crystal  symmetry  functional  remark  adsorption energy of H less that of O by RPBE [eV]
Cu4SrAs2  #166  RPBE  +0.49 eV and −0.43 eV on other faces  -0.28